formula  symmetry  method  heat of formation [eV atom⁻¹]
In4BAs4Sb  R3m, #160  PET-OMat-S (machine-learned potential)  0.1
RhCu intermetallic  R-3m, #166  RPA@r²SCAN  0.1
CaPdCu2 intermetallic  R3m, #160  r²SCAN  -0.3
ZrTiO2 (zirconium titanium oxide)  P321, #150  MACE-MPA-0 (machine-learned potential)  -2.5